Calculated properties

PET-OMat-S (machine-learned potential) run on calcium lead molybdenum oxide (CaPbMo2O8) (I-4) finished: shear modulus (Hill average) = 27.47 GPa, Young's modulus (Hill average) = 72.73 GPa, highest zone-centre vibration of the computed cell = 808.4 cm⁻¹, energy of mixing from CaMoO4 and PbMoO4 in the I41/a structure = 9.223 meV/atom, Poisson's ratio (Hill average) = 0.324, longitudinal speed of sound in a polycrystal = 4.414 km/s
MACE-MPA-0 (machine-learned potential) run on RhPt2Zn (R-3m) finished: shear modulus (Hill average) = 78.98 GPa, Young's modulus (Hill average) = 211.2 GPa, elastic constant C11 = 341.2 GPa, elastic constant C12 = 162.6 GPa, elastic constant C13 = 145.2 GPa, elastic constant C33 = 358.8 GPa